DFT results

We ran HSE06 on r²SCAN geometries on an O atom (of a hydroxyl; neighbours Zn at 1.96 Å (which has 4 O), Zn at 2.00 Å (4 O), Zn at 2.21 Å (4 O); H at 0.979 Å; 0.98 Å from the defect) at interstitial H (charge +1; as a hydroxyl; nearest metals Zn at 2.4 Å, Zn at 2.4 Å, Zn at 2.6 Å, Ga at 2.8 Å and Zn at 2.8 Å) in a-InGaZnO (In:Ga:Zn = 1:3:6) (remark: such values missed their lab check; a learned potential made the glass; includes a lasting rearrangement of the glass) and found that its C_Q(¹⁷O) is -5.31 MHz and its asymmetry parameter η of the electric field gradient tensor is 0.50. We ran HSE06 on r²SCAN geometries on an O atom (neighbours Ga at 1.86 Å (which has 4 O), Ga at 2.09 Å (4 O), In at 2.17 Å (6 O), In at 2.33 Å (6 O); 2.36 Å from the defect) at an O vacancy (charge 0; the missing O was bonded to 1 In and 2 Ga; nearest metals In at 1.5 Å, Ga at 1.6 Å, Ga at 2.4 Å, Zn at 2.7 Å and In at 3.4 Å) in a-InGaZnO (In:Ga:Zn = 3:1:1) (remark: such values missed their lab check; a learned potential made the glass) and found that its C_Q(¹⁷O) is -2.26 MHz and its asymmetry parameter η of the electric field gradient tensor is 0.46. When an O atom (bonded to 1 Ga and 2 Zn at 1.79 to 2.01 Å) in amorphous In-Ga-Zn oxide (In:Ga:Zn = 2:3:1) (defect-free, quenched sample 8) is calculated with r²SCAN with semicore states (remark: such values missed their lab check; a learned potential made the glass), the C_Q(¹⁷O) is 4.97 MHz. We ran HSE06 on r²SCAN geometries on an O atom (bonded to 2 In and 2 Zn; 3.57 Å from the defect) at interstitial H (charge -1; as a hydroxyl; nearest metals In at 2.6 Å, In at 2.8 Å, In at 2.8 Å, In at 2.8 Å and In at 3.2 Å) in a-In-Zn-O (cation ratio In:Zn = 2:1) (remark: such values missed their lab check; a learned potential made the glass; it may ionize in a larger cell; metals trap two of the electrons, and in HSE06 such forms are almost never as stable as charge +1; includes a lasting rearrangement of the glass) and found that its C_Q(¹⁷O) is -2.80 MHz. We ran LAK on r²SCAN geometries on an O atom (bonded to 1 In and 2 Ga; 3.85 Å from the defect) at an O vacancy holding two H (charge 0; as two H on metals; the missing O was bonded to 1 In, 1 Ga and 1 Zn; nearest metals Zn at 1.8 Å, Ga at 2.1 Å, In at 2.6 Å, Ga at 3.1 Å and Ga at 3.2 Å) in amorphous In-Ga-Zn oxide (In:Ga:Zn = 1:2:1) (remark: such values missed their lab check; a learned potential made the glass) and found that its C_Q(¹⁷O) is 5.39 MHz. When an O atom (bonded to 2 In and 2 Zn; 3.13 Å from the defect) at an O vacancy holding one H (charge +1; as H on metal; the missing O was bonded to 4 Zn; nearest metals Zn at 1.9 Å, Zn at 1.9 Å, Zn at 2.4 Å, Zn at 3.1 Å and Zn at 3.2 Å) in amorphous In-Zn oxide (In:Zn = 1:2) is calculated with HSE06 on r²SCAN geometries (remark: such values missed their lab check; a learned potential made the glass), the C_Q(¹⁷O) is -3.22 MHz. When an O atom (bonded to 2 Ga and 1 Zn; 3.11 Å from the defect) at an O vacancy with one H 3.7 Å away (charge -1; as H on metal; the missing O was bonded to 2 Ga and 1 Zn; the metals nearest to the vacant site are Zn at 1.4 Å, In at 1.9 Å, Zn at 2.3 Å, Ga at 3.0 Å and Zn at 3.3 Å) in a-InGaZnO (In:Ga:Zn = 1:1:2) is calculated with r2SCAN meta-GGA (remark: such values missed their lab check; a learned potential made the glass; metals trap two of the electrons, and in HSE06 such forms are almost never as stable as charge +1), the C_Q(¹⁷O) is 5.67 MHz and the asymmetry parameter η of the electric field gradient tensor is 0.16. We ran LAK on r²SCAN geometries on an O atom (bonded to 2 Ga and 2 Zn; 3.18 Å from the defect) at an O vacancy holding one H (charge -1; as H on metal; the missing O was bonded to 2 Ga and 2 Zn; nearest metals Ga at 1.8 Å, Zn at 2.1 Å, Zn at 2.1 Å, Ga at 2.4 Å and Ga at 3.3 Å) in a-Ga-Zn-O (cation ratio Ga:Zn = 2:1) (remark: such values missed their lab check; a learned potential made the glass; metals trap two of the electrons; includes a lasting rearrangement of the glass) and found that its C_Q(¹⁷O) is 2.15 MHz. When an O atom (bonded to 3 In; 3.04 Å from the defect) at interstitial H (charge -1; as H on metal; nearest metals In at 1.8 Å, Zn at 2.7 Å, In at 2.9 Å, In at 3.3 Å and Ga at 3.3 Å) in a-InGaZnO (In:Ga:Zn = 10:1:1) is calculated with r2SCAN meta-GGA (remark: such values missed their lab check; a learned potential made the glass; the structure isn't a minimum in HSE06; usually not the lowest form at this charge), the C_Q(¹⁷O) is 4.89 MHz and the asymmetry parameter η of the electric field gradient tensor is 0.64. When an O atom (bonded to 3 Ga; 2.89 Å from the defect) at an O vacancy holding one H (charge +1; as H on metal; the missing O was bonded to 3 Ga; nearest metals Ga at 1.7 Å, Ga at 2.1 Å, Ga at 2.2 Å, Ga at 3.4 Å and Ga at 3.6 Å) in a-In-Ga-O (cation ratio In:Ga = 1:5) is calculated with HSE06 on r²SCAN geometries (remark: such values missed their lab check; a learned potential made the glass; the structure isn't a minimum in HSE06), the C_Q(¹⁷O) is 6.28 MHz. When an O atom (bonded to 1 In, 1 Ga and 1 Zn; 2.85 Å from the defect) at an O vacancy holding one H (charge +1; as H on metal; the missing O was bonded to 2 In and 1 Ga; nearest metals In at 1.9 Å, In at 2.1 Å, Ga at 2.8 Å, Zn at 3.3 Å and Ga at 3.4 Å) in a-InGaZnO (In:Ga:Zn = 1:3:2) is calculated with HSE06 on r²SCAN geometries (remark: such values missed their lab check; a learned potential made the glass), the C_Q(¹⁷O) is 5.35 MHz. We ran r²SCAN with semicore states on an O atom (bonded to 2 In and 1 Ga at 1.85 to 2.24 Å) in a-InGaZnO (In:Ga:Zn = 3:2:1) (quenched, defect-free, sample ID 4) (remark: such values missed their lab check; a learned potential made the glass) and found that its C_Q(¹⁷O) is 5.06 MHz.